Calculated properties

r2SCAN on HSE06 geometries predicts that the complex formed by Cl on the O site and an O monovacancy (Cl_O–V_O) in sapphire (Al2O3) (charge 0, spin 1/2, about C1 symmetry, nucleus: Al with 5 O at 1.86 to 2.05 Å, 2.43 Å from the atom with the most spin) (remark: the isotropic part lacks core polarization) has an isotropic ²⁷Al hyperfine coupling a of 532 MHz and an axial ²⁷Al hyperfine coupling b (A∥ = a + 2b) of 22.9 MHz.
r2SCAN on HSE06 geometries predicts that a vacancy of Al in wurtzite AlN (space group P63mc) (charge 0, spin 3/2, about C3v symmetry, nucleus: Al with 4 N at 1.89 to 1.91 Å, 5.94 Å from the atom with the most spin) (remark: the isotropic part lacks core polarization) has an isotropic ²⁷Al hyperfine coupling a of 1.14 MHz and an axial ²⁷Al hyperfine coupling b (A∥ = a + 2b) of 0.13 MHz.
HSE06 gives the complex formed by Al on the Si site and Ge on the Si site (Al_Si–Ge_Si) in quartz (SiO2) (space group P3_221, trigonal) (charge 0, spin 1/2, about C1 symmetry, nucleus: Al with 4 O at 1.69 to 1.84 Å, part of the defect, 1.84 Å from the atom with the most spin) (remark: HSE06, which gave the structure, may spread the hole too far; the isotropic part lacks core polarization) an isotropic ²⁷Al hyperfine coupling a of -24.3 MHz and an axial ²⁷Al hyperfine coupling b (A∥ = a + 2b) of 0.79 MHz.